Computed values

Calculations on In5 Mg1 (C2/m, #12) with r²SCAN yield an average QTAIM charge of Mg of 1.36 e and an average QTAIM charge of In of -0.27 e.
Calculations on Mn3 Pa1 Se6 (R3, #146) with r²SCAN yield a formation energy of -1.05 eV atom⁻¹.
Calculations on In2 Zn1 (I4/mcm, #140) with r²SCAN yield a L* of 96, a colour parameter a* of 0.00, a b* (CIELAB color) of 0.00 and a chroma in the CIE L*a*b* colour space of 0.00.
With r2SCAN+rVV10, we obtain for Cl3 F3 N3 P3 (Cmc2_1, #36) an energy separation between the two highest valence bands of 0.00 eV.
With r²SCAN, we obtain for ScFe4Si2 (Pnnm) a first-neighbor distance r(Fe–Si) of 2.31 Å and a first-neighbor distance r(Sc–Si) of 2.80 Å.
Calculations on Bi1 Mn1 O6 Sb1 Sr1 (Pc, #7) with HSE yield a size of the largest magnetic moment inside any manganese atomic sphere of 4.21 μ_B.
Calculations on primitive tetragonal HoRh4B4 with r²SCAN yield a R(450 nm) of 53 %, a R(550 nm) of 51 %, a R(633 nm) of 54 % and a R(650 nm) of 55 %.
Calculations on La2AuSn (Amm2) with r²SCAN yield a plasma energy of 2.45 eV, an RMS Fermi velocity of 2.93 ×10⁵ m/s, a figure of merit ρ_0λ of 26.6 ×10⁻¹⁶ Ω m², a minimum plasma frequency of 1.85 eV, a maximum plasma frequency of 2.89 eV and a resistivity × MFP along the best axis of 21.9 ×10⁻¹⁶ Ω m².
With r2SCAN+rVV10, we obtain for C3H9ClN2O2 (P2_1, #4) a distance to the convex hull of 132 meV per atom, a cohesive energy of the solid of 4.12 eV atom⁻¹ and a density of 1.52 g/cc.
With r2SCAN+rVV10, we obtain for ReH6Cl12 (P-1) a distance to the convex hull of 21 meV per atom, a cohesive energy of the solid of 2.66 eV atom⁻¹, a density of 2.60 g/cc and a DFT+SOC formation energy of -0.675 eV atom⁻¹.
With HSE, we obtain for Dy1 Nd2 Te6 Tl3 (C2/m, #12) (remark: 4f levels left out) a theoretical smallest direct gap of 1.73 eV, a theoretical electronic band gap E_g with SOC included of 0.82 eV and a theoretical lowest direct bandgap including spin-orbit interaction of 1.53 eV.
Calculations on Be1 Cr4 S8 Zn1 (F-43m, #216) with r²SCAN yield a net spin moment of 0.00 μ_B/atom.